First-principles data

SrBiCuTe3 (Cmcm, no. 63) | r2SCAN+rVV10 | magnetic moment: 0.0 μ_B/atom
Na2Se (P4/nmm) | r2SCAN+rVV10 | magnetic moment: 0.0 μ_B/atom
HfZrNi (P4/mbm, no. 127) | PBE | magnetic moment: 0.0 μ_B/atom
LaPtSb (P63mc, no. 186) | r2SCAN+rVV10 | magnetic moment: 0.0 μ_B/atom